Calculated properties

In₂B₂PSbAs₂ in C2 | PET-OMAD-S (machine-learned potential) | lowest zone-centre optic mode frequency (negative when imaginary): 74.94 cm-1